When rhombohedral As2 Ba1 Co2 O8 [R-3, no. 148] is calculated with HSE, the calculated lowest direct bandgap is 4.20 eV.
When orthorhombic uranium vanadium oxide (UVO5) [Pbcm, no. 57] is calculated with HSE, the maximum absolute local magnetic moment on U (atomic-sphere integration) is 0.86 μB.
When EuPt4Ag [F-43m] is calculated with r²SCAN, the Eu-site μ_spin magnitude (incl. SOC) is 6.59 μB and the total spin moment (SOC included) is 6.78 μB per formula unit.
When monoclinic AgAu4Sn intermetallic [C2/m, no. 12] is calculated with r²SCAN, the ε_2^inter(3 eV) is 6.6 and the ε_2^inter(5 eV) is 5.0.
When trigonal cesium strontium chromium bromide (Cs3SrCr2Br9) [P-3m1, no. 164] is calculated with r2SCAN+U+rVV10, the EFG tensor eigenvalue V_zz for Sr is -1.21 ×10²¹ V/m², the (V_xx − V_yy)/V_zz at the Sr site is 0.00, the absolute value of the nuclear quadrupole coupling constant of strontium is 8.90 MHz, the highest ν_NQR(Sr) is 1.48 MHz, the EFG tensor eigenvalue V_zz for Cr is 0.04 ×10²¹ V/m² and the (V_xx − V_yy)/V_zz at the Cr site is 0.00.
We ran r²SCAN on hexagonal TbAuSn intermetallic [P63mc, no. 186] and found that its reflectance at 450 nm is 57 %, its reflectance at 550 nm is 57 %, its reflectance at 633 nm is 56 % and its reflectance at 650 nm is 56 %.
When rhombohedral C4 Cd3 O12 Pb1 [R32, no. 155] is calculated with r2SCAN shifted to the HSE06 gap, the E_onset (direct absorption, α = 1/μm) is 5.63 eV, the calculated energy difference ΔE (absorption onset minus band gap) is 0.38 eV, the E_onset (direct absorption, α = 10/μm) is 5.64 eV, the direct contribution to the absorption coefficient at 589 nm is 0.00 per μm and the η_max of an ideal 0.5 μm thick solar cell (direct transitions only) is 0.0 %.
When tetragonal Mg5Rh2ZnIn2 intermetallic [P4/mbm, no. 127] is calculated with r²SCAN, the plasma energy is 4.73 eV, the rms Fermi velocity ⟨v_F²⟩^(1/2) is 6.10 ×10⁵ m/s, the resistivity–mean free path product (ρλ) is 15.1 ×10⁻¹⁶ Ω m², the minimum plasma frequency is 3.48 eV, the highest plasma frequency ω_p in any direction is 6.55 eV and the product of resistivity and electron mean free path along the most favourable axis is 8.95 ×10⁻¹⁶ Ω m².
When orthorhombic I1 O2 Pa1 [Cmcm, no. 63] is calculated with r2SCAN+rVV10, the number of 5p electrons per iodine atom in filled states is 5.2 and the centroid of the occupied I 5p PDOS (E_VBM = 0) is -1.30 eV.
When cubic barium chromium protactinium oxide (Ba4CrPa3O12) [Im-3m, no. 229] is calculated with r²SCAN, the atomic volume is 16.4 Å³/atom.
We ran r2SCAN+rVV10 on triclinic yttrium ruthenium bromide (Y6RuBr10) [P-1, no. 2] and found that its effective electron mass at 14° to the [11−1] direction is 5.3 m_0, its effective electron mass at 13° to the [111] direction is 12 m_0 and its effective mass m_n* for electrons 17° away from the a axis is 19 m_0.
We ran r²SCAN on rhombohedral sodium vanadium selenide (NaVSe2) [R-3m, no. 166] and found that its EFG tensor eigenvalue V_zz for Na is -0.31 ×10²¹ V/m², its (V_xx − V_yy)/V_zz at the Na site is 0.48, its absolute value of the nuclear quadrupole coupling constant of sodium is 0.773 MHz, its highest ν_NQR(Na) is 0.401 MHz, its EFG tensor eigenvalue V_zz for V is -6.16 ×10²¹ V/m² and its (V_xx − V_yy)/V_zz at the V site is 0.28.